First-principles data

Crystal	Space group	Method	Result
ordered Sn₀.₄Ge₀.₆Se₀.₄S₀.₆	Cm	DFT (PBEsol)	largest normal-mode wavenumber at the simulation cell's Brillouin-zone center 231.3 cm^-1
K₃Br₂ClF₆	C2/m	r2SCAN meta-GGA	largest normal-mode wavenumber at the simulation cell's Brillouin-zone center 462.2 cm^-1; mixing energy relative to KClF₂ and KBrF₂ in the C2/m structure 1.235 meV atom⁻¹
AlB₃As₂P₂	Fmm2	HSE06 hybrid DFT	largest normal-mode wavenumber at the simulation cell's Brillouin-zone center 721.4 cm^-1; mixing energy relative to B₂AsP and Al₂AsP in the P-4m2 structure 191.2 meV atom⁻¹
Cs₂KAu₃Br₆ (cesium potassium gold bromide)	C2/m	DFT (PBEsol)	largest normal-mode wavenumber at the simulation cell's Brillouin-zone center 254.5 cm^-1; mixing energy relative to KAuBr₂ and CsAuBr₂ in the R-3m structure 0.914 meV atom⁻¹
SnO2	C2/m	r2SCAN meta-GGA	largest normal-mode wavenumber at the simulation cell's Brillouin-zone center 761.6 cm^-1
CuAlS₂ (copper aluminum disulfide)	P4₂/m	r2SCAN meta-GGA	largest normal-mode wavenumber at the simulation cell's Brillouin-zone center 513.3 cm^-1
CdAgCuSiS₂Te₂	C2	HSE06 hybrid DFT	largest normal-mode wavenumber at the simulation cell's Brillouin-zone center 465.8 cm^-1; mixing energy relative to Cu₂CdSiS₂Te₂ and Ag₂CdSiS₂Te₂ in the Fmm2 structure 1.013 meV atom⁻¹
Ba2PdO3	Immm	r2SCAN meta-GGA	largest normal-mode wavenumber at the simulation cell's Brillouin-zone center 635.1 cm^-1